First-principles data

At the HSE06 level, an In vacancy near the interface of Al2O3 on In0.5Ga0.5As(110) (2.6 Å into the In0.5Ga0.5As from interface 2, the lower (110) face of In0.5Ga0.5As against Al2O3, at a site bonded to 4 As) (remark: one site in one model; the carrier is trapped on other atoms nearby; the defect moves or rebonds away from this site) shows a net spin moment of the cell at charge -2 of 1 Bohr magnetons, a shortest As-As distance across the vacancy in charge state -2 of 3.45 Å and a maximum Hirshfeld spin moment on a single atom (Ga), charge state -2 of 0.34 Bohr magnetons.
At the HSE06 level, a Ga dangling bond (backed by two As and one O) with added OH near the interface of Al2O3 on Ga-terminated GaAs(001) (0.5 Å into the GaAs from interface 2, the lower cation-terminated (001) face of GaAs against Al2O3) (remark: one site in one model) shows a net spin moment of the cell at charge 0 of 0.00 Bohr magnetons.
According to HSE06, a Si dangling bond (backed by two C and one N) with added Cl near the interface of nitrided SiO2 on 4H-SiC(11-20) (0.7 Å into the 4H-SiC from interface 1) (remark: one site in one model) has a net spin moment of the cell at charge 0 of 0.00 Bohr magnetons, a shortest bond length of the Cl atom, to Si, charge state 0 of 2.037 Å and an IAO charge of the Cl atom, charge state 0 of -0.26 e.
At the HSE06 level, interstitial H near the orthorhombic HfO2(100)/amorphous SiO2 interface (distance to interface 1 = 1.8 Å, in a-SiO2, CN(O) = 1 at q = +1, CN(Si) = 1 at q = -1) (remark: one site in one model) shows a net spin moment of the cell at charge +1 of 0.00 Bohr magnetons, a shortest bond length of the H atom, to O, charge state +1 of 0.974 Å and an IAO charge of the H atom, charge state +1 of 0.41 e.